ωB97X-D3(BJ) run on gaseous Ga(allyl)⁺, doublet, cation of: (allyl)gallium finished: ZPVE = 1.853 eV
ωB97X-D3(BJ) run on gaseous Rh(CO)3, name: tricarbonylrhodium finished: ZPVE = 0.626 eV, harmonic wavenumber of the lowest-frequency vibration = 32 cm^-1, largest harmonic wavenumber = 2199 cm^-1
ωB97X-D3(BJ) run on gaseous ZnMeF⁺, doublet, cation of: fluoro(methyl)zinc finished: ZPVE = 0.933 eV, harmonic wavenumber of the lowest-frequency vibration = 73 cm^-1, largest harmonic wavenumber = 3210 cm^-1
ωB97X-D3(BJ) run on gaseous WOCl4(C2H4), name: tetrachloro(ethylene)oxotungsten finished: ZPVE = 1.723 eV
ωB97X-D3(BJ) run on gaseous ReH⁻, sextet, anion of: rhenium monohydride finished: ZPVE = 0.092 eV, harmonic vibrational frequency = 1479 cm^-1
ωB97X-D3(BJ) run on gaseous SiHBrI2⁻, doublet, anion of: bromodiiodosilane finished: ZPVE = 0.294 eV, harmonic wavenumber of the lowest-frequency vibration = 47 cm^-1, largest harmonic wavenumber = 2186 cm^-1
ωB97X-D3(BJ) run on gaseous ScCl2(OEt)⁺, doublet, cation of: dichloro(ethoxo)scandium finished: ZPVE = 1.875 eV
ωB97X-D3(BJ) run on gaseous Ge2H4, name: digermene finished: ZPVE = 0.810 eV, harmonic wavenumber of the lowest-frequency vibration = 278 cm^-1, largest harmonic wavenumber = 2202 cm^-1
ωB97X-D3(BJ) run on gaseous Ta(NMe2)4, name: tetrakis(dimethylamido)tantalum finished: ZPVE = 8.920 eV
ωB97X-D3(BJ) run on gaseous P(vinyl)3, name: trivinylphosphine finished: ZPVE = 3.546 eV
ωB97X-D3(BJ) run on gaseous Ir(C5Me5)(C2H4)2⁺, doublet, cation of: bis(ethylene)(pentamethylcyclopentadienyl)iridium finished: ZPVE = 9.115 eV
ωB97X-D3(BJ) run on gaseous CH3CF2⁻, singlet, anion of: 1,1-difluoroethyl radical finished: ZPVE = 1.216 eV, harmonic wavenumber of the lowest-frequency vibration = 248 cm^-1, largest harmonic wavenumber = 3107 cm^-1